Calculated properties

the reaction Co(CO)2* → Co(CO)* + CO* on Al/Co-terminated CoAl(110) precovered with 5.5 AlCl per nm², 0.91 nm² cell / RPBE//rev-vdW-DF2 (remark: the layer rearranges into a higher form than its reference, and a lower one may exist; no saddle, as the path falls straight to the products) / barrier along the proposed path, relative to the adsorbed reactant 0.23 eV
the reaction Cu(cyclo[CCH2CH2CHCHCH2CH2CH])* → Cu* + cyclo[CCH2CH2CHCHCH2CH2CH]* on Al/Cu-terminated θ-CuAl2(101) / r2SCAN+rVV10//rev-vdW-DF2 (remark: the same calculation in rev-vdW-DF2 missed its lab check; the saddle has no imaginary mode on a rigid slab; the saddle is mainly another motion than the bond's breaking) / ETS − EIS, with the adsorbed reactant as initial state 0.19 eV
entrance-channel complex of the gas-phase TiH₃Cl + SiH₄ → TiH₄ + SiH₃Cl exchange reaction, singlet state / r2SCAN-D4//ωB97X-D3(BJ) (remark: not checked against measurements) / enthalpy relative to the separated reactants at 298 K -41.2 kJ/mol
ditantalum nitride in No. 164, free-standing [21̄1̄0] nanowire (d = 1.15 nm), wire stoichiometry Ta₁₆N₈, 24 atoms in the 1D unit cell / DFT-r2SCAN (remark: magnetic here, unlike the bulk, perhaps spuriously) / maximum magnetic moment per atomic site 0.46 μB / min. on-site moment μ_min (negative if antiparallel to μ_max) -0.40 μB / signed sum of atomic magnetic moments in the 24-atom cell 0.13 μB
pristine bixbyite In₂O₃(111) surface, ligand transfer O* + SiF4 → O-SiF3* + F*, which hands F to a top In atom (originally bonded to 5 O), 1.78 nm² supercell / transition-state theory on rev-vdW-DF2//r2SCAN+rVV10 (remark: not checked against measurements; a higher saddle may lie on the way; the ligand ends on another atom; the saddle covers only a later part of the step) / log10 of the unimolecular rate constant in s⁻¹ at 150 °C, adsorbed state to transition state 8.4 / log10 of the unimolecular rate constant in s⁻¹ at 250 °C, adsorbed state to transition state 9.4 / log10 of the unimolecular rate constant in s⁻¹ at 350 °C, adsorbed state to transition state 10.0
Me-amd adsorbed on Si-terminated NiSi2(111) precovered with 15.6 Si per nm², 1.15 nm² cell, Me-amd: N,N'-dimethylacetamidinate / r2SCAN+rVV10//rev-vdW-DF2 (remark: the same calculation in rev-vdW-DF2 missed its lab check on clean surfaces; the surface itself rearranges; the layer rearranges into a lower form than its reference) / energy of formation from CH₄(g), NH₃(g) and H₂(g) 3.17 eV
Pca2_1 ZrO₂ (010) slab in vacuum (6 cation layers), c as the polar axis, adsorbate-free 2×1 supercell of area 54 Å² containing 1 Sr_Zr and 1 V_O, dopants in the second cation layer from the surface / r2SCAN+rVV10 (remark: not checked against measurements; the k-mesh can miss a band edge) / vacuum level on the side nearer the dopants minus the valence band edge energy 7.23 eV / ionization energy at the surface far from the dopants 8.04 eV / electron affinity of the surface near the dopants 3.24 eV / electron affinity (EA) at the face farther from the dopants 4.05 eV / computed electronic band gap (counting any surface states) 3.99 eV
amorphous InGaZnO₄ with 2 F substituted for each O at 3.4 per nm², from the bare surface, recoil ejection of ZnF from the surface, kick along the outward normal to the group ZnF as a whole with ligands that it shared with its neighbours, which has 2 Zn-O, 2 Zn-F and 1 F-Ga bonds to the surface and whose Zn lies 1.20 Å below the highest atom, 1.16 nm² cell at 0 K, one trajectory after a recoil of 7.585 eV, the departing fragment being the kicked atoms with any ligands that hung on them, less any that have broken away / r2SCAN molecular dynamics (remark: may be off, as the trajectory didn't conserve energy well; a learned potential made the glass) / vertical rise of the escaping fragment at 150.21 fs 3.51 Å / vertical rise of the escaping fragment at 192.12 fs 4.01 Å
Ge(111), with one H on each top Ge atom, etch step (*Ge)SiI3 + H(g) → *Ge• + SiHI3(g) (H• breaking the last Si-Ge back bond, from the Si side), 1.25 nm² cell / r2SCAN+rVV10 (remark: this method missed its lab check on barriers; a lower path may exist; any barrier to the etchant's arrival is left out; for an etchant aimed at that atom, though a free one may go elsewhere; semilocal DFT tends to lower or remove radicals' barriers) / transition-state energy relative to the separated reactants -0.79 eV / ΔE‡_rev (adsorbed products → TS) 0.56 eV / effective barrier (largest energy rise from an earlier to a later state along the pathway, including desorption) 0.42 eV
a-Si₃N₄ with 4.3 NH₂/nm² and 4.3 NH/nm², etch step (*N)3SiF + HCl(g) → (*N)2SiClF + *NH (HCl breaking the Si-N back bond), Si site with initial bond lengths Si-F 1.61 Å and Si-N 1.74, 1.74, 1.75 Å, breaking the 1.74 Å bond, 1.16 nm² cell / r2SCAN+rVV10 (remark: one patch of a glass that a learned potential made; one site of one small amorphous model; the saddle covers only a later part of the step; the surface is metastable, as it has a lower form) / zero-point energy difference, transition state minus isolated reactants 0.12 eV
zinc-blende gallium phosphide, (V(Ga) + Hᵢ) complex, charge -1, spin 1/2, about Cs symmetry, nucleus: Ga with 4 P at 2.35 to 2.38 Å, 2.35 Å from the atom with the most spin, mean of 2 alike / DD-PBE0 on HSE06 geometries / Voronoi atomic spin population ρ 0.012 electrons
GaMe3 adsorbed on α-cristobalite SiO2(101) with 4.9 Cl per nm², adsorbed without dissociation, 0.61/nm² / r2SCAN+rVV10 (remark: at best metastable, as a reacted form is lower in r2SCAN+rVV10) / d_min(Ga_ads···Cl_surf), nonbonded 3.01 Å
TiSi in Pnma, Ga migration by the vacancy mechanism, on Si's site, paired with a vacancy of Si, axes b < c < a / DFT-r2SCAN (remark: not checked against measurements) / Eb(solute–vacancy), with Eb > 0 for attraction -0.03 eV
aqueous conversion of [Ag(C2H3N3)2]⁺ (linear, singlet, ligand bound by 2 ring N, protonated at ring N ×2) to [Ag(C2H3N3)2(H2O)]⁺ (T-shaped, singlet, ligand bound by 2 ring N, protonated at ring N ×2), balanced by liquid water; ligand, in any protonation state: 1,2,4-triazole / ωB97M-V/SMD//B3LYP-D4 with 12 explicit outer waters and a learned potential's vibrations (remark: not checked against measurements; unsure by about 10 kJ/mol) / standard-state Gibbs free energy change (25 °C) 5.0 kJ/mol
gas-phase ion-pair formation e⁻ + BH(iPr)2 → B(iPr)2⁺ + H⁻ + e⁻ / CCSD(T)//ωB97X-D3(BJ) (remark: not checked against measurements) / thermochemical threshold at 0 K 9.46 eV
α-Al₂O₃(0001) bearing 15.3 bridging OH per nm² (hydroxylated), reaction O-H* + SnMe4 → O-SnMe3* + CH4 (first ligand exchange), cell area 1.37 nm² / HSE06-D3(BJ)//r2SCAN+rVV10 (remark: not checked against measurements) / adsorption energy prior to reaction (negative values indicate binding) -0.62 eV / reaction energy from separated reactants to separated products -1.01 eV / reaction energy at the best site found, after byproduct desorption and relative to the separated reactants -1.07 eV / pre-desorption reaction energy E_rxn (vs. separated reactants) -1.23 eV / desorption energy E_des of the gaseous product 0.22 eV
In dangling-bond defect (two In–P back bonds, one In–O) in the interfacial region of Al₂O₃ on In-terminated InP(001), 0.4 Å into the InP from interface 2, the lower cation-terminated (001) face of InP against Al2O3, total charge 0, reaction: In-H + H2O → In-OH + H2 / RPBE (remark: one path at one site in one model; an end point may not be fully relaxed; the path dips below its start; not checked against measurements) / ΔE‡ (forward) 0.72 eV / energy of reaction (final minus initial state) -0.58 eV
a free-standing (010) film of 6 cation layers cut from polar orthorhombic (Pca21) HfO2, polar axis c, with 2 NH3 taken up on each face per 26 Å² cell / PBEsol on r2SCAN+rVV10 geometries (remark: not checked against measurements) / surface energy (mean of both faces, relative to the crystal and free NH3 at 0 K) 0.34 J/m2 / excess energy over the bulk monoclinic (P21/c) polymorph and free NH₃ molecules at 0 K 152.3 meV per cation
Ga-site vacancy with H added, near the interface of Si₃N₄ on the polar faces of Al₀.₂₅Ga₀.₇₅N, 3.2 Å from interface 1 on the Al₀.₂₅Ga₀.₇₅N side, metal-face Al₀.₂₅Ga₀.₇₅N(0001) in contact with Si₃N₄ / DFT-HSE06 (remark: one site in one model; shallow levels aren't counted; the defect moves or rebonds away from this site; includes a wider rearrangement of the stack; a broken-symmetry spin state) / stable charge state q at EF = EV (Al₀.₂₅Ga₀.₇₅N) 4 e / stable defect charge state at EF = EC of Al₀.₂₅Ga₀.₇₅N -2 e
protonolysis reaction GeH₄(g) + PH₃(g) → GeH₃PH₂(g) + H₂(g) / transition-state theory with Eckart tunneling on ωB97M-V//ωB97X-D3(BJ) (remark: this method missed its lab check on rates) / log10 of the ratio of reaction rate to collision rate at 100 °C in the high-pressure limit -38.2 / log10 of the ratio of reaction rate to collision rate at 200 °C in the high-pressure limit -31.1 / log10 of the ratio of reaction rate to collision rate at 300 °C in the high-pressure limit -26.2 / log10 of the ratio of reaction rate to collision rate at 400 °C in the high-pressure limit -22.7
SiO2 on the polar faces of Al0.25Ga0.75N, N atom (bonded to 1 H at 1.01 Å, 1 Al at 1.91 Å and 2 Ga at 1.97 Å; bonded to the added H; 6.1 Å into the Al0.25Ga0.75N from the interface at the N face (000-1) of Al0.25Ga0.75N) at interstitial H (charge +1; 5.1 Å into the Al0.25Ga0.75N from the interface at the N face (000-1) of Al0.25Ga0.75N) in a stack / r2SCAN ΔSCF on HSE06 geometries (remark: atoms' shifts narrowly missed their lab check; one small model of the interface) / N 1s binding energy shift with respect to the same atom without the defect 1.24 eV
layered hexagonal phase of GaN containing strontium at 4.17% and zirconium at 4.17% of the cation sites, constrained to stay flat, unstressed, disorder represented by a single Ga₄₄Sr₂Zr₂N₄₈ quasirandom cell / DFT-PBEsol (remark: the same calculation in HSE06 missed its lab check) / computed electronic band gap (counting any defect levels) 1.29 eV
gas-phase dissociative electron attachment e⁻ + GeCl3(hfac) → GeCl3⁻ + hfac, hfac: hexafluoroacetylacetonato / B2GP-PLYP-D3(BJ)//ωB97X-D3(BJ) (remark: not checked against measurements) / thermochemical threshold at 0 K -0.62 eV
N vacancy near the interface of SiO2 on Si3N4 (model 2), 6.3 Å from interface 2 in a-Si₃N₄, coordinated by 3 Si / DFT-r2SCAN (remark: one site in one model; the glass itself may hold the carrier; its rebonding leaves an atom further out short of a bond; the same calculation in HSE06 missed its lab check) / (+3/+2) charge transition level above the VBM of amorphous Si₃N₄ 0.04 eV
OH⁻ + N(CH₃)₄⁺ cleavage of the B-O bond, borosilicate glass cluster model BF₂-OSi(OH)₃, in water, associative route in 1 M pre-associated etchant with 3 extra explicit solvent waters / B3LYP-D4/C-PCM (remark: this method missed its lab check) / free-energy increase ΔG at 25 °C between the two states identified by ωB97M-V as setting the barrier 95.7 kJ/mol
non-crystalline Ga-Zn oxide of metal composition Ga:Zn = 5:1, O atom (neighbours Ga at 1.83 Å (which has 4 O), Ga at 1.87 Å (5 O), Ga at 1.88 Å (4 O)), quenched, defect-free, sample ID 4, 1 eV broadening applied, energy calibrant: measured ZnO peak / r2SCAN with a full core hole (remark: such values missed their lab check; a learned potential made the glass) / O K-edge absorption onset at a cross section of 0.25 Mb 533.39 eV / O K-edge XAS centroid (528–548 eV) 538.89 eV / energy of the 1st of 2 peaks in the oxygen K-edge X-ray absorption spectrum 536.1 eV / absorption peak position E_peak at the O K edge (peak 2 of 2) 538.5 eV
amorphous-phase GeO₂, one He atom, at one cell's bottleneck, in a ring of 7 Ge and 7 O atoms, centred 1.95 Å from the nearest atom of the undisturbed glass, closest contact He to O 2.32 Å, at the transition state / r2SCAN+rVV10 (remark: a learned potential made the glass) / q_Bader(He) -0.02 e / max. glass-atom displacement 0.42 Å / deformation energy of the glass 0.12 eV
In₀.₅Ga₀.₅As(110) surface carrying 11.0 adsorbed chlorine atoms per nm², with no adsorbates beforehand, 1.46 nm² supercell / r2SCAN+rVV10 (remark: a rebuilt layer, which a real surface needn't reach; from a provisional projection; the alloy is an ordered stand-in) / mean chlorine–indium ICOHP for added chlorine that is 2-fold coordinated by indium and sits over 0.6 Å below at least one of those atoms -3.48 eV / mean ICOBI bond order of Cl–In bonds for an added Cl atom bound to 2 In with at least one of them over 0.6 Å higher than itself 0.49
amorphous In-Ga-Zn oxide (In:Ga:Zn = 2:1:1), O atom (bonded to 3 In; 2.47 Å from the defect) at an O vacancy holding two H (charge 0; as two H on metals; the missing O was bonded to 1 In, 2 Ga and 1 Zn; nearest metals Ga at 1.7 Å, Zn at 1.8 Å, In at 2.2 Å, Ga at 3.1 Å and In at 3.7 Å) / DFT-r2SCAN (remark: such values missed their lab check; a learned potential made the glass) / oxygen-17 quadrupolar coupling C_Q 5.57 MHz / quadrupolar asymmetry parameter ηQ 0.46
hydroxylated (1̄11)-oriented monoclinic ZrO₂ surface with 4.5 × 10¹⁴ bridging OH/cm², band of the O-H stretch of OH bonded to Hf and two Zr (one mode per cell) at the reacting site after the step O-HfCl3* + H2O → O-HfCl2(OH)* + HCl (earlier: HfCl4 binds at O-H and loses Cl as HCl), 1.3 nm² surface cell / r2SCAN+rVV10 (remark: such values missed their lab check in r2SCAN+rVV10; the product may have lower forms) / band position (harmonic approximation) 3731 cm^-1 / ν_anh (Morse estimate) 3545 cm^-1 / harmonic frequency with H replaced by D 2714 cm^-1
carbon in No. 227, Mgᵢ, defects of charge -2 at 1×10²⁰ cm⁻³, 300 K, single-mode relaxation time approximation, no scattering by free electrons or holes / r2SCAN + T-matrix and Boltzmann transport (remark: this method missed its lab check on dopants that give free carriers) / phonon frequency f_50 at 50% of the accumulated κph 3.7 THz / phonon MFP Λ at κ_cum/κL = 50% 2500 nm
single Rh interstitial in amorphous SiOₓ, x = 1.75, in charge state +3, EF = (E_VBM + E_CBM)/2, averaged over the most favourable site per cell / HSE06 on r2SCAN geometries (remark: not checked against measurements; the glass is a bond-switching model; charge or spin leaves the guest in some cells; an electronic state is unsure) / solution energy relative to a free Rh atom 4.41 eV